Calculated properties

## ordered Zn0.5Cd0.5S (Pmc2_1)
r²SCAN+D3(BJ)-ATM results
enthalpy of mixing ΔH_mix from the P63mc end members CdS and ZnS: 10.98 meV atom⁻¹

## ordered Zn0.75Cd0.25S (P6_3mc)
PET-OMat-S (machine-learned potential) results
enthalpy of mixing ΔH_mix from the P63mc end members CdS and ZnS: 10.61 meV atom⁻¹